{"compound": "monoclinic AuBa₂N₂ (0 1 0)", "space_group": "C2/c, no. 15", "system": "8.5-Å-thick slab", "method": "r2SCAN", "E_vac − E_CBM [eV]": 1.76}
{"compound": "tetragonal O₅TaV (1 0 0)", "space_group": "P4/n, no. 85", "system": "3.4-Å-thick slab", "method": "MS1", "remark": "doubtful: the cell's symmetry or starting geometry may have kept it from a lower structure", "E_vac − E_CBM [eV]": 5.94}
{"compound": "rhombohedral CaSb (112̄0)", "space_group": "R3m, no. 160", "system": "9.7-Å-thick slab", "method": "r2SCAN", "E_vac − E_CBM [eV]": 3.73}
{"compound": "BaAg2HfSe4", "space_group": "I222", "system": "(001) surface, 4.2 Å film", "method": "PBEsol", "E_vac − E_CBM [eV]": 3.33}
{"compound": "tetragonal ClFeMoO₄", "space_group": "P4/nmm, no. 129", "system": "two-dimensional crystal, 1L", "method": "r²SCAN+rVV10", "remark": "not the ground state", "E_vac − E_CBM [eV]": 6.59}
{"compound": "monoclinic CuH₂K (1 1 0)", "space_group": "C2/m, no. 12", "system": "12.5-Å-thick slab", "method": "r2SCAN", "E_vac − E_CBM [eV]": 1.36}
{"compound": "tetragonal TiSiO₄ (titanium orthosilicate)", "space_group": "P4̄2₁m, no. 113", "system": "(1 0 0)-oriented surface, 8.7-Å-thick slab", "method": "r2SCAN", "E_vac − E_CBM [eV]": 5.46}
{"compound": "CsRbTlSb", "space_group": "Imm2", "system": "(100) surface, 6.9 Å film", "method": "PBEsol", "E_vac − E_CBM [eV]": 2.16}
{"compound": "orthorhombic ordered Mg₀.₅Zn₀.₅Te (0 1 0)", "space_group": "Pna2₁, no. 33", "system": "8.9-Å-thick slab", "method": "LDA", "E_vac − E_CBM [eV]": 3.51}
{"compound": "orthorhombic As₂Ba₂Mg (1 0 0)", "space_group": "Cmc2₁, no. 36", "system": "9.1-Å-thick slab", "method": "PBEsol", "E_vac − E_CBM [eV]": 2.72}
{"compound": "tetragonal GaInO₆W (1 0 0)", "space_group": "P4̄2₁m, no. 113", "system": "7.0-Å-thick slab", "method": "HISS+SOC", "remark": "doubtful: the cells may differ in a second way, such as a distortion that only some of them made, so their differences needn't come from the stated change", "E_vac − E_CBM [eV]": 4.76}
{"compound": "BaI4", "space_group": "P-1", "system": "(100) surface, 17.2 Å film", "method": "HSE06", "E_vac − E_CBM [eV]": 4.25}
{"compound": "hexagonal HgP₂ (112̄0)", "space_group": "P6₃/mmc, no. 194", "system": "4.9-Å-thick slab", "method": "PBEsol", "E_vac − E_CBM [eV]": 3.85}
{"compound": "orthorhombic K₂O₄PTl (1 0 0)", "space_group": "Imm2, no. 44", "system": "8.5-Å-thick slab", "method": "LDA", "E_vac − E_CBM [eV]": 3.14}
{"compound": "trigonal HgSTe₃Zn₃ (112̄0)", "space_group": "P3m1, no. 156", "system": "10.6-Å-thick slab", "method": "LDA", "E_vac − E_CBM [eV]": 4.24}
{"compound": "tetragonal PbSr₃Te₄ (1 1 0)", "space_group": "P4/mmm, no. 123", "system": "9.8-Å-thick slab", "method": "HSE06", "E_vac − E_CBM [eV]": 2.90}
{"compound": "Ba2SeTe", "space_group": "Pmmn", "system": "(010) surface, 10.2 Å film", "method": "r2SCAN", "E_vac − E_CBM [eV]": 2.26}
{"compound": "hexagonal ordered Si₀.₅Ge₀.₅ (0001)", "space_group": "P6̄m2, no. 187", "system": "d_slab = 6.4 Å, hydrogen termination", "method": "PBEsol", "E_vac − E_CBM [eV]": 3.61}
{"compound": "cubic CaCoH₆Li (1 1 0)", "space_group": "F4̄3m, no. 216", "system": "9.4-Å-thick slab", "method": "HSEsol", "E_vac − E_CBM [eV]": 2.33}
{"compound": "InGaTe2", "space_group": "I4/mcm", "system": "(101) surface, 5.2 Å film", "method": "MGGAC", "E_vac − E_CBM [eV]": 4.20}
{"compound": "cristobalite silica (1 0 1)", "space_group": "P4₁2₁2, no. 92", "system": "8.2-Å-thick slab", "method": "HSE06", "E_vac − E_CBM [eV]": 2.58, "lab value": "SiO2 (amorphous): electron affinity 0.9 eV (300 K, approximate)"}
{"compound": "monoclinic ScAlO₃ (scandium aluminate)", "space_group": "P2₁/m, no. 11", "system": "(0 1 0)-oriented surface, 9.7-Å-thick slab", "method": "PBEsol", "E_vac − E_CBM [eV]": 1.77}
{"compound": "CdZn2Se2Te", "space_group": "P3m1", "system": "(11-20) surface, 8.4 Å film", "method": "HISS+SOC", "E_vac − E_CBM [eV]": 3.57}
{"compound": "trigonal Li₂N₂Ti (112̄0)", "space_group": "P3̄m1, no. 164", "system": "7.6-Å-thick slab", "method": "GAM", "E_vac − E_CBM [eV]": 2.68}
{"compound": "monoclinic BaBiCuTe₃ (0 1 0)", "space_group": "P2₁/m, no. 11", "system": "8.8-Å-thick slab", "method": "HLE16", "E_vac − E_CBM [eV]": 4.02}
{"compound": "CaZnO2", "space_group": "P3121", "system": "(10-10) surface, 11.0 Å film", "method": "PBEsol", "E_vac − E_CBM [eV]": 2.53}
{"compound": "trigonal ILaNiO₆ (112̄0)", "space_group": "P312, no. 149", "system": "5.2-Å-thick slab", "method": "r²SCAN+rVV10", "E_vac − E_CBM [eV]": 5.47}
{"compound": "trigonal CuLaS₂ (112̄0)", "space_group": "P3m1, no. 156", "system": "12.1-Å-thick slab", "method": "r2SCAN", "E_vac − E_CBM [eV]": 2.31}
{"compound": "LiAgSO4", "space_group": "I-4", "system": "(100) surface, 12.7 Å film", "method": "HSE06", "E_vac − E_CBM [eV]": 3.25}
{"compound": "trigonal BrCa₂H₃ (112̄0)", "space_group": "P3̄m1, no. 164", "system": "11.6-Å-thick slab", "method": "SCAN", "E_vac − E_CBM [eV]": 1.06}
{"compound": "trigonal BaTa₂O₆ (barium metatantalate)", "space_group": "P3̄1m, no. 162", "system": "(101̄1)-oriented surface, 10.7-Å-thick slab", "method": "AM05", "E_vac − E_CBM [eV]": 2.39}
{"compound": "low-temperature orthorhombic sodium cyanide (0 0 1)", "space_group": "Pmmn, no. 59", "system": "19.4-Å-thick slab", "method": "MS1", "E_vac − E_CBM [eV]": 2.38}